With optB88-vdW//rev-vdW-DF2, we obtain for the reaction SiHCH3* → CH3* + SiH* on Ru/Si-terminated CsCl-type RuSi(110) (remark: not checked against measurements) a reaction energy (each species adsorbed separately) of 0.82 eV.
With PBE0-D3(BJ)//ωB97X-D3(BJ), we obtain for gaseous WFCl⁻ (quartet, anion of: chlorofluorotungsten) (remark: a ground state's spin is unsure) an electronic energy of the sextet relative to the quartet of 0.07 eV.
Calculations on a C atom (in C4F5; bonded to 2 F and C; 3.4 Å above the adsorbate-free surface's top heavy atom) of reacted hexafluorobutadiene (split into C4F5 (on Si) and F (on Si)) on hydrogen-passivated Si(100)-2×1 surface with a single H on every dimer atom (θ = 0.85 nm⁻²) with r²SCAN+rVV10 (remark: other products may be lower) yield a bond length C-F of 1.31 Å and a bond length C-C of 1.33 Å.
With r²SCAN+rVV10, we obtain for a nonpolar o-phase (Pbcn) Hf0.5Zr0.5O2 (101) film with 3 layers of metal ions and vacuum on both sides (indexed with a = 4.9 Å, b = 5.7 Å, c = 5.2 Å, alternating Hf/Zr layers, no adsorbates) (remark: not checked against measurements; the film left that phase as it relaxed, and what it became depends on the search) a mean bond length of O bound to 2 cations (at the face with the lower vacuum level) of 1.98 Å and a mean Bader charge of O bound to 2 cations (at the face with the lower vacuum level) of -1.26 e.
Calculations on the reaction O-H* + SiMe2(tBu)(NMe2) → O-SiMe2(tBu)* + HNMe2 (SiMe2(tBu)(NMe2) = (tert-butyl)(dimethylamino)dimethylsilane) on amorphous SiO2 surface bearing 4.1 OH groups per nm² (in-plane cell area 1.45 nm²) with optB88-vdW//r²SCAN+rVV10 (remark: r2SCAN+rVV10 missed its lab check on barriers; a lower path may exist; one patch of a glass that a learned potential made; the slab has a lower form) yield an activation barrier (from the adsorbed state) of 0.71 eV and a transition-state energy (relative to the separated reactants) of -0.57 eV.
With DFT (r2SCAN), we obtain for a Ga atom (neighbours O at 1.85, 1.92 and 1.92 Å; H at 1.56 Å; nearest metal Zn at 2.82 Å; 1.56 Å from the defect) at an O vacancy holding one H (charge -1; as H on metal; the missing O was bonded to 1 Ga and 3 Zn; nearest metals Ga at 1.7 Å, Zn at 2.0 Å, Zn at 2.7 Å, Zn at 3.1 Å and Zn at 3.2 Å) in amorphous In-Ga-Zn-O (In:Ga:Zn = 1:3:6) (remark: not checked against measurements; a learned potential made the glass; it may ionize in a larger cell; metals trap two of the electrons, and in HSE06 such forms are almost never as stable as charge +1; without the cell's charged background, about 0.2 eV higher per unit of positive charge; with the core hole its sign may differ) an initial-state Ga 1s binding-energy shift (relative to its element's mean in the defect-free film) of 0.44 eV and an initial-state Ga 1s binding-energy shift (relative to the same atom without the defect) of 0.13 eV.
With transition-state theory on r²SCAN+rVV10, we obtain for the reaction O-H* + AlMe3 → O-AlMe2* + CH4 (AlMe3 = trimethylaluminium) on Cu2O(100) with 5.6 bridging OH per nm² (a model of copper's native oxide) (1.43 nm² cell, gas at 10 Pa) (remark: this method missed its lab check on sticking probabilities) a Arrhenius activation energy of the reaction from the adsorbed state (250 °C) of 0.44 eV, a log10 of the prefactor of the reaction from the adsorbed state in s⁻¹ (250 °C) of 12.8, a log10 of the rate constant of the reaction from the adsorbed state in s⁻¹ (250 °C) of 8.5, a log10 of the reverse rate constant in s⁻¹ (250 °C) of -1.8 and a log10 of the reaction probability per collision (250 °C) of 0.0.
Calculations on S substituting for Si at the coincidence interface of C54 TiSi2(001) with Ta-terminated WC-type TaN(0001) (substituting for Si 1.4 Å from the interface plane, one solute atom per 1.38 nm², matched at 7:19 surface cells, rotated by 4.2°, TaN strained by -1.2% and -1.8%, with a the shortest axis and c the longest) with DFT (r2SCAN) (remark: not checked against measurements; an idealized interface, with no sites tried inside the TaN; the host has moments that may be an artifact) yield a segregation energy from a substitutional site in bulk TiSi2 (negative if bound) of -0.45 eV.
With r²SCAN + Landauer transport, we obtain for interstitial N at the Σ7 (321)[-111] symmetric tilt grain boundary in CsCl-type NiAl (boundary loaded with 3.26 solute atoms per nm²) (remark: this method missed its lab check on pure metals' clean boundaries; may not be converged) a specific resistance added to the clean boundary's of 0.504 fΩ m², a specific resistance of 1.24 fΩ m², a mean electron reflection probability of 56.5 % and a Landauer conductance per area of 0.4548 ×10¹⁵ S/m².
Calculations on the reaction HfCl4 → HfCl3* + Cl* at a full inhibitor layer of pivalic acid (bound by tBuCOOH → C5H9O2* + ½ H2; 3.8 per nm²), less one molecule per cell, on bare Ru(0001) (1.57 nm² cell, gas at 10 Pa) with transition-state theory on optB88-vdW//r²SCAN+rVV10 (remark: not checked against measurements; from a constrained structure, not a true saddle; the inhibitors move aside, over an unknown barrier; the rate leaves out the wait in a deeper state, so may be far too fast; the top may be a constrained point on the way into the layer; with estimated vibrations) yield a log10 of the net rate per site in s⁻¹, ignoring competing reactions (150 °C) of -1.7, a log10 of the net rate per site in s⁻¹, ignoring competing reactions (250 °C) of -1.4 and a log10 of the net rate per site in s⁻¹, ignoring competing reactions (350 °C) of -1.1.
Calculations on the Σ13 (31-40)[0001] symmetric tilt grain boundary in hcp Zr with DFT (r2SCAN) (remark: not checked against measurements) yield a work of cleaving the perfect crystal on the boundary's planes of 3.62 J/m².
Calculations on ZnO(10-10)-supported Au_6 (clean surface, wurtzite phase) (lowest-energy structure lying parallel to the surface) with r²SCAN+rVV10 yield a shortest Au-Au distance within the cluster of 2.53 Å, a shortest distance to a surface O atom of 2.14 Å, a net Bader charge on the cluster of -0.11 e, a net Hirshfeld spin moment on the cluster of 0.0 μB and an adhesion energy against the free cluster frozen in this shape (positive if bound) of 6.95 eV.
With rev-vdW-DF2//r²SCAN+rVV10, we obtain for m-HfO2(001) with 7.6 bridging OH nm⁻², after F substitution of 5.7 OH nm⁻² (1.05 nm² slab cell) a shift of the vacuum level from the unmodified surface (against the potential deep in the slab) of 0.87 eV.
Calculations on substitutional boron on the beryllium site in wurtzite BeO (N_defect = 1e20 cm^-3, charge state +1, free-carrier scattering omitted) with r²SCAN + T-matrix and Boltzmann transport (remark: this method missed its lab check on dopants that give free carriers; the defect's scattering is probably a little low) yield a mean phonon-defect scattering rate (3 THz) of 0.035 ns⁻¹, a mean phonon-defect scattering rate (4 THz) of 0.15 ns⁻¹, a mean phonon-defect scattering rate (6 THz) of 1.2 ns⁻¹, a mean phonon-defect scattering rate (8 THz) of 5.3 ns⁻¹, a mean phonon-defect scattering rate (12 THz) of 42 ns⁻¹ and a mean phonon-defect scattering rate (16 THz) of 100 ns⁻¹.
With LAK on r²SCAN geometries, we obtain for an O atom (bonded to 2 Ga and 1 Zn; 3.09 Å from the defect) at an O vacancy holding one H (charge -1; as H on metal; the missing O was bonded to 1 In, 1 Ga and 2 Zn; nearest metals Ga at 1.9 Å, Zn at 2.0 Å, In at 2.2 Å, Zn at 2.7 Å and Ga at 3.5 Å) in InGaZnO4 in a low-density amorphous state at 5.53 g/cm³ (remark: such values missed their lab check; a learned potential made the glass; it may ionize in a larger cell; metals trap two of the electrons, and in HSE06 such forms are almost never as stable as charge +1) a quadrupole coupling C_Q of ¹⁷O of 4.70 MHz.
With DFT (r2SCAN), we obtain for substitutional sodium on the indium site in bixbyite In2O3 (charge 0, on the In site with 6 O at 2.13 to 2.23 Å, atom: Na with 6 O at 2.22 to 2.31 Å, part of the defect) a Bader charge of Na (ground state) of 0.85 e.
Calculations on a silicon-on-cobalt antisite in CoSi2 in Fm-3m with PBEsol + defect scattering theory (remark: not checked against measurements) yield a residual resistivity in the dilute limit of 7.26 μΩ cm per at.%.
Calculations on an In atom (bonded to 5 O at 2.05 to 2.29 Å) in amorphous In-Ga-Zn-O (In:Ga:Zn = 2:1:1) (quenched structure 6, no defects) with r²SCAN with semicore states (remark: such values missed their lab check, which had only other elements; a learned potential made the glass; the sign means little, as η is near 1) yield a quadrupole coupling C_Q of ¹¹⁵In of 265 MHz.
With RPBE + transition-state theory with r²SCAN vibrations, we obtain for Al3Ni2 in P-3m1 (Ni excess of 0.2 at.%) (remark: the same calculation in r2SCAN missed its lab check on diffusion in compounds; leaves out a mechanism that could be faster; a lower path may exist) a Arrhenius activation energy at 300 °C of the net-transport (not tracer) diffusivity of Al (in the basal plane) of 2.86 eV, a log10 of the net-transport (not tracer) diffusivity of Al in cm²/s at 100 °C (in the basal plane) of -41.1, a log10 of the net-transport (not tracer) diffusivity of Al in cm²/s at 300 °C (in the basal plane) of -27.6 and a log10 of the net-transport (not tracer) diffusivity of Al in cm²/s at 400 °C (in the basal plane) of -23.8.
Calculations on gaseous SiFBrI (name: bromofluoroiodosilyl radical) with ωB97M-V without VV10//ωB97X-D3(BJ) (remark: not checked against measurements) yield a mean static electronic polarizability of 12.7 Å³.
With PBE0-D3(BJ), we obtain for gaseous SbH2(SiMe3) a dipole moment of 1.57 D, a HOMO energy of -6.61 eV, a computed HOMO-LUMO gap of 6.17 eV, a zero-point energy of 327.0 kJ/mol, a standard entropy at 298 K of 415 J/(mol K) and a harmonic wavenumber of the strongest infrared band of 861 cm-1.
Calculations on a Cl atom (bonded to Mo, and to Zr of the surface; accepting an H bond from O) of intact adsorbed MoO2Cl2 on hydroxylated monoclinic ZrO2(-111) surface (4.5 bridging OH/nm²) (θ = 0.75 nm⁻²) with r²SCAN ΔSCF on r²SCAN+rVV10 geometries (remark: its lab check passed, but had no case like this; a bond of the surface opens) yield a core-level Cl 2p3/2 binding energy (from the vacuum level of the adsorbate-free surface, calibrated to one measured line) of 203.04 eV.
Calculations on a gallium–phosphorus divacancy in GaP (charge -3, spin 1/2, about Cs symmetry, nucleus: Ga with 3 P at 2.42 to 2.53 Å and 1 Ga at 2.82 Å, 3.46 Å from the atom with the most spin, mean of 2 alike) with DD-PBE0 on HSE06 geometries yield a net spin on the atom (in its Voronoi cell) of 0.052 electrons.
With hybrid DFT (HSE06), we obtain for wurtzite ZnO with Mg on 25% of the cation sites (stress-free, one quasi-random Zn36Mg12O48 cell) (remark: the same calculation in r2SCAN+rVV10 missed its lab check) an optical permittivity perpendicular to c of 3.42 and an optical permittivity along c of 3.48.